{"compound": "Ti3C2Sb", "space_group": "P63/mmc", "method": "DFT-r2SCAN", "E_f [eV atom⁻¹]": -0.85}
{"compound": "Zr6AlN4", "space_group": "#63", "method": "DFT-r2SCAN", "E_f [eV atom⁻¹]": -1.51}
{"compound": "Ag2In2Te3Se", "space_group": "P-4", "system": "no spin", "method": "r2SCAN+rVV10", "E_f [eV atom⁻¹]": -0.36}
{"compound": "ZrPaSrKO6", "space_group": "#4", "method": "DFT-r2SCAN", "E_f [eV atom⁻¹]": -3.46}